Computed values

Compound; Symmetry; Case; Theory; Remark; Result; expt.
Mo10Si5P; C2; neutral Mo vacancy (6-fold site), 32-atom cell; r2SCAN+SOC; -; density of states within about 0.4 eV of the Fermi energy 0.596 states/eV per atom; -
rubidium hexachlorohafnate; -; thin film exposing the (10-11) face, ~12 Å slab cut parallel to the {111} planes of the cubic parent structure; DFT (PBEsol); -; "lattice parameter along the a axis 7.140 Å; length of lattice vector b 7.140 Å; average nearest-neighbor distance 2.660 Å; thickness t measured between outermost atomic centres 8.632 Å"; -
Hf2NiGe2; C2/m; (010) surface, 3.9 Å film; DFT (PBEsol); -; theoretical energy gap 0.0 eV; -
β-diarsenic tritelluride; -; bismuth-for-arsenic substitution, substituted fraction x = 1/14; r2SCAN+D3(BJ); -; substitution energy -0.5 eV; -
chromium(III) oxide chloride; Pmmn, No. 59; two-dimensional (2D) nanosheet, 1L; HSE06 hybrid DFT; -; theoretical energy gap 3.3 eV; bulk CrOCl (Pmmn): band gap 2.8 eV
manganese hafnium fluoride MnHfF6; Fm-3m, No. 225; neutral hafnium-on-manganese antisite defect, 32-atom host supercell, chemical potentials taken from the elemental phases; HSE06 hybrid DFT; doubtful: it includes the strain energy of another functional's geometry; defect formation energy 2.5 eV; -
Se4 Te2 Zr3; -; two-dimensional (2D) nanosheet; HISS; doubtful; E_vac − E_VBM 5.7 eV; -
LiAlP2S6; -; Te substituting for P in a sheet, 1 in 8; sX-LDA; -; E_vac − E_VBM 6.2 eV; -
Zr5Ge2Sb; Fmmm; neutral Sb-on-Ge antisite, 32-atom cell, from the pure elements; r2SCAN meta-GGA; -; defect formation energy 0.4 eV; -
magnesium indium bromide MgInBr3; Pnma, No. 62; -; r2SCAN meta-GGA; -; E_form -1.4 eV/atom; -
TaWMo14 intermetallic; P4/mmm, No. 123; niobium-for-molybdenum substitution (site 3 of 5), substituted fraction x = 1/28; r2SCAN meta-GGA; -; substitution energy -0.4 eV; -
Ca1 N1 Rh1 Si1; P4/nmm, No. 129; -; r2SCAN meta-GGA; -; average volume per atom 16 Å^3/atom; -
Au1 La1 S1 Te1; R-3m, No. 166; two-dimensional (2D) nanosheet, 1L; optB86b-vdW; -; vacuum work function 5.1 eV; -
potassium gallium chromium oxide KGaCr2O8; C2/m, No. 12; neutral oxygen monovacancy (site 1 of 3), calculated in a cell of 36 atoms; GW (G0W0@r2SCAN); doubtful; theoretical largest E_g near the Fermi energy 2.293 eV; -
C2 Si1 Ti1; R3m, No. 160; (11-20) surface, film thickness 7.9 Å; PET-MAD-S 1.6+D3(BJ) (machine-learned potential); doubtful: the cells may differ in a second way, such as a distortion that only some of them made, so their differences needn't come from the stated change; E_surf 2.4 J/m²; -
cesium silver chloride Cs2AgCl7; I4/mmm, No. 139; -; r2SCAN meta-GGA; -; m_e* 0.56 m0; -